DFT results

| Formula | Symmetry | System | Functional | Remark | net spin magnetisation per cell [μ_B] | Highest spin moment of any atom [μ_B] |
|---|---|---|---|---|---|---|
| AlCa₃Na₃Sb₄ | P6₃mc | Vac_Na⁰, 44-atom supercell | MS2 | doubtful | 0.500 | 0.020 |